DFT results

| crystal | system | method | spin density integrated over the atom's Voronoi cell [electrons] |
|---|---|---|---|
| 4H-SiC | beryllium-on-silicon substitution adjacent to a titanium-on-silicon substitution (Be_Si–Ti_Si), 4H polytype, charge -1, spin 1/2, on the hexagonal site of Si and the quasi-cubic site of Si, about C1 symmetry, nucleus: Ti with 4 C at 1.95 to 2.06 Å, part of the defect, 4.42 Å from the atom with the most spin | PBEsol on HSE06 geometries | 0.021 |
| m-HfO2 | magnesium-on-hafnium substitution adjacent to an yttrium-on-hafnium substitution (Mg_Hf–Y_Hf), charge 0, spin 1/2, about C1 symmetry, nucleus: Mg with 6 O at 1.98 to 2.30 Å, part of the defect, 2.3 Å from the atom with the most spin | r²SCAN on HSE06 geometries | 0.001 |